DFT results

Crystal  Space group  System  Theory  Remark  Result
m-hafnium(IV) oxide  -  Va_O-W_Hf, charge +2, spin 1, on the O site with 3 Hf at a mean 2.08 Å, about C1 symmetry, nucleus: O with 1 W at 2.00 Å and 2 Hf at 2.12 to 2.14 Å, 2.0 Å from the atom with the most spin  HSE06 hybrid DFT  the sign means little, as η is near 1  ¹⁷O nuclear quadrupole coupling e²Qq/h 3.10 MHz; quadrupolar asymmetry parameter ηQ 0.95
Ru  P63/mmc  solute Co on the (0001) surface, unreconstructed, with the A step (close-packed, with a square microfacet), on the vicinal (01-19) surface with terraces 10.5 Å wide on average, between A and B steps in turn, one Co per 8.1 Å of step, with Co in place of a top-layer Ru atom in the terrace's middle  GGA-PBEsol  -  magnetic moment on the Co atom 1.2 Bohr magnetons
α-cristobalite SiO2(101) slab bearing 4.9 single silanols (≡Si-OH) per square nanometer of surface  -  band of the Hf-N stretch of N bonded to two C and Hf (mixed with the skeletal bend at N bonded to two C and Hf; the lower in wavenumber of 2 such; one mode per cell) at the reacting site after the step O-H* + HfCp(NMe2)3 → O-Hf(C5H5)(NMe2)2* + HNMe2, 1.6 nm² surface cell  r2SCAN+rVV10  such values missed their lab check in r2SCAN+rVV10; the product may have lower forms  harmonic frequency 498 cm^-1; harmonic frequency with H replaced by D 438 cm^-1
alpha-aluminum(III) oxide  R-3c, no. 167  O_i-La_Al, charge -1, spin 1/2, about C1 symmetry, nucleus: La with 10 O at 2.16 to 2.97 Å, part of the defect, 2.44 Å from the atom with the most spin  r2SCAN on HSE06 geometries  this charge is never the stable one; the isotropic part lacks core polarization  isotropic hyperfine constant a_iso of ¹³⁹La -1.16 MHz; axial component T of the ¹³⁹La A-tensor (A∥ = a_iso + 2T) 4.18 MHz
Si(111), with one H on each top Si atom  -  band of the C-C stretch of CH3 bonded to C (mixed with the N-C stretch of CH2 bonded to C and N; the lower in wavenumber of 2 such; 3 modes per cell) at the reacting site after the step Si-H* + Hf(NEtMe)4 → Si-Hf(NEtMe)3* + HNEtMe, 1.2 nm² cell  rev-vdW-DF2  the product may have lower forms  mean harmonic wavenumber weighted by IR intensity 869 cm^-1